First-principles data

Sc on Hf's site in HfZrO4 (space group Pc) (polar orthorhombic phase, Hf and Zr in alternate (001) planes, charge -1, atom: Hf with 7 O at 2.05 to 2.26 Å, 3.5 Å from the defect) was studied in DFT (r2SCAN), where its net Bader charge on Hf in the ground state equals 2.65 e and its Hf Bader charge variation ΔQ with respect to the perfect lattice equals -0.01 e. A surface Hf atom (bonded to 6 O, and to Cl of the adsorbate; 1.5 Å below the adsorbate-free surface's top heavy atom) beside reacted HCl (split into Cl (on Hf) and H (on O)) on hydroxylated m-HfO2(-111) slab with 2.3 singly coordinated and 2.3 bridge-bonded OH groups per nm² of surface (adsorbate coverage of 0.76 per nm²) was studied in r2SCAN on r2SCAN+rVV10 geometries (remark: other products may be lower), where its Hf Bader charge (ground state) equals 2.64 e and its Hf Bader charge (core-hole state, incl. hole charge) equals 2.75 e. Within r2SCAN on r2SCAN+rVV10 geometries, a Hf atom (bonded to 4 N, and to N of the surface) of intact adsorbed Hf(NMe2)4 on bare TiN(100) (coverage 0.86 per nm²) is found to have a Hf Bader charge (ground state) of 2.30 e, a Hf Bader charge (core-hole state, incl. hole charge) of 2.05 e and a change in adsorbate Bader electron population from the ground state to the core-hole state (overestimates electron transfer) of 1.02. Within r2SCAN on r2SCAN+rVV10 geometries, a Hf atom (in Cl3Hf; bonded to 3 Cl, and to Si of the surface) of the adsorbed product of the step Si-H* + HfCl4 → Si-HfCl3* + HCl on H–Si(110) (one Si–H bond per top-layer atom) (adsorbate coverage of 0.80 per nm²) (remark: the product may have lower forms) is found to have a Hf Bader charge (ground state) of 2.11 e.